When KLi2BN2 in I4/mmm is calculated with r2SCAN, the formation energy from the elements is -0.9 eV per atom.
We ran PBEsol on KSrCu in P-3m1 and found that its formation energy from the elements is 0.0 eV per atom.
We ran PBEsol on CaNiZnSi in Cmcm and found that its formation energy from the elements is -0.5 eV per atom.
We ran r2SCAN on Y2Ti3O9 in Cc and found that its formation energy from the elements is -3.6 eV per atom.
We ran vdW-DF-cx on Tl4(OH)Cl3 in R3m and found that its formation energy from the elements is -1.0 eV per atom.
When Zr2Ge2SbTe in P4/nmm is calculated with r2SCAN, the formation energy from the elements is -0.8 eV per atom.
We ran r2SCAN on LiMgIrH6 in F-43m and found that its formation energy from the elements is -0.5 eV per atom.
When Hg3O2(NO3)2 in R-3m is calculated with r2SCAN+rVV10, the formation energy from the elements is -0.4 eV per atom.
When ZnAlAsSe in Pmm2 is calculated with r2SCAN, the formation energy from the elements is -0.7 eV per atom.
When TaNi2 in I4/mmm is calculated with PBE, the formation energy from the elements is -0.3 eV per atom.
We ran r2SCAN on Ti2BC in P-3m1 and found that its formation energy from the elements is -0.9 eV per atom.
We ran r2SCAN+U on CdNiF6 in P312 and found that its formation energy from the elements is -1.9 eV per atom.